First-principles data

| Compound | Space group | Functional | Result | lab value |
|---|---|---|---|---|
| Ni₅Ir₄ | I4/mmm, tetragonal | r²SCAN | mass density 15.88 g/cm3; formation energy ΔE_cp relative to the most competing phases 75 meV atom⁻¹; cohesive energy 5.69 eV/atom; density of states at the Fermi level 1.27 per eV per atom | - |
| Tl₃NbTe₄ | I4̄3m, cubic | r2SCAN+rVV10 | mass density 7.13 g/cm3; formation energy ΔE_cp relative to the most competing phases 36 meV atom⁻¹; cohesive energy 3.36 eV/atom | - |
| H-type La2Si2O7 | P-1 | r²SCAN | mass density 5.09 g/cm3; formation energy ΔE_cp relative to the most competing phases -45 meV atom⁻¹; cohesive energy 6.86 eV/atom | La2Si2O7 (monoclinic, P21/c): density 4.85 g/cm³ |
| Cu₂CdSnSe₃S | Cm, monoclinic | r2SCAN+rVV10 | mass density 5.58 g/cm3; formation energy ΔE_cp relative to the most competing phases 14 meV atom⁻¹; cohesive energy 3.49 eV/atom | - |